Simulation summary

Formula  Symmetry  System  Method  Result
tetragonal BaPdSr₃  I4mm  -  r2SCAN  near-Fermi-level density of states (DOS, window half-width ≈ 0.2 eV) 0.664 states/eV per atom
Mg5Zn4  I4/mmm  -  LDA  near-Fermi-level density of states (DOS, window half-width ≈ 0.2 eV) 0.360 states/eV per atom
tetragonal Ni₂SnU₂  P4/mbm  (100)-oriented surface, 6.7 Å thick film  BEEF-vdW  near-Fermi-level density of states (DOS, window half-width ≈ 0.2 eV) 1.933 states/eV per atom; spin polarization P close to the Fermi level 40.42 %; maximum atom-resolved spin moment 2.034 μ_B
tetragonal GaNi₇P₂  I4/mmm  (100)-oriented surface, 7.2 Å thick film  WC  near-Fermi-level density of states (DOS, window half-width ≈ 0.2 eV) 0.633 states/eV per atom